Calculated properties

- KCuZnHfSe4 (space group #40): r2SCAN+rVV10 theoretical band-gap energy 2.0 eV
- Ca2TiSnO6 (space group #14): hybrid DFT (HSE06) theoretical band-gap energy 4.0 eV